Simulation summary

Within PBE, a (101̄0) slab of TiPdGe [No. 189] (18.9 Å film) is found to have a WF of 4.29 eV.
A (101̄0) slab of KMgSb [No. 186] (4.2 Å film) was studied in r²SCAN (remark: doubtful: it includes the strain energy of another functional's geometry), where its surface formation energy equals 0.42 J m-2.
Within PBEsol, a (001) slab of orthorhombic CrB (4.4 Å film) (remark: doubtful) is found to have a DOS within ~0.2 eV of E_F of 1.253 states/eV per atom.
Within PBEsol, a (100) slab of CoP [No. 62] (7.5 Å film) is found to have a DOS within ~0.2 eV of E_F of 0.621 states/eV per atom.